Calculated properties

hexagonal dihafnium sulfide(10$\bar{1}$1) (P6$_{3}$/mmc), thickness t = 5.6 Å / r2SCAN / mean nearest-neighbour (NN) spacing: 2.553 Å / film thickness t from the outermost nuclear positions: 4.583 Å / shortest interatomic distance: 2.504 Å
trigonal Pb$_{2}$SnS$_{2}$Te(11$\bar{2}$0) (P$\bar{3}$m1), thickness t = 4.3 Å / HSEsol / ionization potential (IP): 5.20 eV
monoclinic Rb$_{2}$CuCl$_{2}$Br$_{2}$ (P2$_{1}$/c) / r2SCAN (remark: doubtful: the moment doesn't fit the electron count, so bands are partly filled on this k-mesh) / largest local spin magnetic moment μ$_{spin}$: 0.468 μ_B
rhombohedral Co$_{3}$PdNi(11$\bar{2}$0) (R3m), thickness t = 7.6 Å / HSE06 / theoretical band gap: 0.00 eV